Pca2_1 ZrO2 (011) slab in vacuum (10 cation layers), c as the polar axis, unpassivated, surface polarity assigned as cleaved by LDA on r²SCAN+rVV10 geometries (remark: not checked against measurements; the film left that phase as it relaxed, and what it became depends on the search) => surface excess energy per unit area relative to the parent crystal, averaged over both sides 1.490 J m-2, ΔE vs. bulk monoclinic (P21/c) 392.0 meV per cation, vacuum level of the positively polarized surface relative to the negatively polarized surface 0.00 eV